Calculated properties

- amorphous InGaZnO4 quenched at 3 K/ps, O atom (neighbours Ga at 1.82 Å (which has 4 O), Zn at 1.98 Å (5 O), Zn at 2.03 Å (4 O), In at 2.24 Å (6 O); 2.3 Å from the defect) at an O vacancy (charge +2; the missing O was bonded to 2 Ga and 2 Zn; nearest metals Ga at 2.1 Å, Zn at 2.2 Å, Zn at 2.3 Å, Ga at 2.3 Å and In at 3.4 Å), 1 eV broadening, energies calibrated against the measured ZnO peak: r²SCAN with a full core hole (remark: such values missed their lab check; a learned potential made the glass) leading-edge position of the O K-edge XAS at σ_abs = 0.25 Mb 532.04 eV, E_centroid (O K-edge XAS, 528–548 eV) 539.09 eV, O K-edge XANES peak energy (peak 1 of 2) 534.9 eV, O K-edge absorption peak energy (2nd of 2 peaks) 540.8 eV